First-principles data

r²SCAN run on B4Ba3Be4O21Si4 [Pmn2_1] finished: calculated density = 4.21 g/cm^3, atomisation energy per atom = 6.48 eV/atom
r2SCAN+rVV10 run on AgInTe4Zn2 [I-42m] finished: V/N = 31 A^3/atom